compound  case  functional  remark  E_CBM - E(+/-) [eV]
fluorine incorporated in place of oxygen in an amorphous InGaZnO4 network quenched at 270 kelvin per picosecond  original local environment of the O site: 1 Ga at 1.83 Å, 1 Zn at 2.02 Å, 2 In at 2.14 and 2.21 Å  HSE06 (relaxed in HSE06)  a learned potential made the glass; not checked against measurements; one site in one model; includes a lasting rearrangement of the glass  -0.58